First-principles data

We ran HSE06 hybrid DFT on Si_Hf near the a-HfO2/a-InGaZn4O7 interface (site in the amorphous HfO2 film, 2.5 Å off interface 1, CN = 7 (O)) (remark: one site in one model; includes a wider rearrangement of the stack; involves a charge at which the stack's own anions bond to each other; not converged with the cell's size; this method missed its lab check) and found that its defect level (+2/0) above EV of a-InGaZn4O7 is 1.62 eV, its (+2/0) charge transition level below the CBM of amorphous InGaZn4O7 is 0.85 eV, its defect level (+2/0) above EV of a-HfO2 is 1.40 eV and its (+2/0) charge transition level below the CBM of amorphous HfO2 is 4.16 eV. When N on O's site near the interface of amorphous Al2O3 on amorphous InGaZn4O7 (1.0 Å into the amorphous InGaZn4O7 from interface 1, at a site bonded to 1 Al + 2 Ga + 1 Zn) is calculated with r2SCAN meta-GGA (remark: one site in one model; one charge is only metastable; the glass itself may hold the carrier; includes a wider rearrangement of the stack; not converged with the cell's size; the same calculation in HSE06 missed its lab check), the defect level (+4/+3) above EV of a-InGaZn4O7 is -0.46 eV.